Simulation summary

Crystal, System, Functional, Remark, (+6/+2) charge transition level above the VBM of monolayer MoS2 [eV]
substitutional S on the O site near the interface of amorphous HfO2 on monolayer MoS2, "0.9 Å into the amorphous HfO2 from interface 2, at a site bonded to 3 Hf", TASK, one site in one model; a nearby site is lower; a lower state of another sort isn't counted; includes a wider rearrangement of the stack; not converged with the cell's size; an unsure charge correction; the same calculation in HSE06 missed its lab check, 1.20